Calculated properties

With r2SCAN on HSE06 geometries, we obtain for B on Si's site next to Mg on Si's site in alpha-quartz SiO2 [P3221] (charge 0, spin 1/2, about C1 symmetry, nucleus: O with 1 O at 1.33 Å and 1 Mg at 2.12 Å, part of the defect and with the most spin) a ¹⁷O nuclear quadrupole coupling e²Qq/h of 17.6 MHz and a net spin within the atom's Voronoi cell of 0.632 electrons.
With HSE06 (partly with r2SCAN force constants) + T-matrix and Boltzmann transport, we obtain for bromine replacing nitrogen (Br_N) in hexagonal gallium nitride (charge state +2, free-carrier scattering neglected, defect concentration 1 × 10²⁰ cm⁻³) (remark: the same calculation in r2SCAN missed its lab check on dopants that give free carriers; the defect's scattering is probably a little low) an average inverse relaxation time for phonon-defect scattering at 1 THz of 0.10 ns⁻¹, an average inverse relaxation time for phonon-defect scattering at 1.5 THz of 0.68 ns⁻¹, an average inverse relaxation time for phonon-defect scattering at 2 THz of 3.5 ns⁻¹, an average inverse relaxation time for phonon-defect scattering at 3 THz of 140 ns⁻¹, an average inverse relaxation time for phonon-defect scattering at 4 THz of 79 ns⁻¹ and an average inverse relaxation time for phonon-defect scattering at 6 THz of 93 ns⁻¹.
With LAK on r2SCAN geometries, we obtain for an O atom (bonded to 1 In, 1 Ga and 1 Zn; 2.72 Å from the defect) at an O vacancy holding one H (charge -1; as H on metal; the missing O was bonded to 2 Ga and 1 Zn; nearest metals Zn at 1.6 Å, Ga at 1.8 Å, Ga at 1.9 Å, Zn at 3.2 Å and In at 3.3 Å) in a-InGaZnO₄ (remark: such values missed their lab check; a learned potential made the glass; it may ionize in a larger cell; metals trap two of the electrons, and in HSE06 such forms are almost never as stable as charge +1) a nuclear quadrupole coupling constant C_Q of ¹⁷O of 3.82 MHz.
With scalar-relativistic LDA, we obtain for an isolated pair of neutral Si and Ag atoms (lowest electronic state found, relative to the separate atoms) (remark: not checked against measurements) an interaction potential at an internuclear distance of 0.2 Å of 11666.4 eV, an interaction potential at an internuclear distance of 0.25 Å of 7159.8 eV, an interaction potential at an internuclear distance of 0.3 Å of 4731.6 eV, an interaction potential at an internuclear distance of 0.35 Å of 3295.3 eV, an interaction potential at an internuclear distance of 0.4 Å of 2327.6 eV and an interaction potential at an internuclear distance of 0.45 Å of 1665.3 eV.
With optB88-vdW//rev-vdW-DF2, we obtain for the elementary step AlHF₂* → AlF₂* + H* at the Al/Ir-terminated (110) surface of IrAl (remark: this method puts whole depositions too far uphill; a bond is so stretched that an adsorbate may be little more than its pieces) an energy of reaction with all species adsorbed separately of 0.02 eV.
Calculations on Nb (single atom) / free-standing pristine 1L 1H-MoTe₂ with rev-vdW-DF2 on r2SCAN+rVV10 geometries (remark: not checked against measurements; the top is a crossing of two electronic states; assumes that the spin changes freely) yield a permeation barrier across the sheet, referenced to the lowest-energy site of 3.63 eV.
Calculations on the etch step (*N)3SiF + COF2(g) → (*N)2SiF2 + *N(COF) (COF2 breaking the Si-N back bond) on amorphous Si₃N₄ with 4.3 × 10¹⁴ F/cm² and 4.3 × 10¹⁴ NH/cm² (at the Si atom initially bonded to one F (1.58 Å) and three N (1.73, 1.77, 1.80 Å), 1.77 Å bond cleaved, 1.16 nm² surface cell) with RPBE//r2SCAN+rVV10 (remark: not checked against measurements; its edge-sharing tetrahedra may be unusually reactive; one patch of a glass that a learned potential made; one site of one small amorphous model; the surface is metastable, as it has a lower form) yield a reaction energy from separated reactants to product of -0.30 eV.
Calculations on the reaction H2* + Cl* → HCl* + H* on Ni-terminated δ-Ni2Si(100) (axes b < a < c) with rev-vdW-DF2 (remark: not checked against measurements) yield an energy of reaction with all species adsorbed separately of 1.11 eV.